{"formula": "corundum (alumina)", "case": "nearest-neighbor Zr_Al–La_Al pair, charge +2, spin 1/2, about C1 symmetry, nucleus: Al with 6 O at 1.78 to 2.03 Å, 1.97 Å from the atom with the most spin", "xc": "DD-PBE0 on HSE06 geometries", "e²qQ/h of ²⁷Al [MHz]": 5.49, "integrated spin magnetization in the atom's Voronoi volume [electrons]": -0.008}
{"formula": "wurtzite aluminum nitride", "sg": "P6_3mc, No. 186", "case": "nearest-neighbor Zr_Al–Ti_Al pair, charge +1, spin 1/2, about Cs symmetry, nucleus: Al with 4 N at 1.86 to 1.90 Å, 3.23 Å from the atom with the most spin, mean of 2 alike", "xc": "r2SCAN on HSE06 geometries", "e²qQ/h of ²⁷Al [MHz]": -3.08, "integrated spin magnetization in the atom's Voronoi volume [electrons]": 0.005}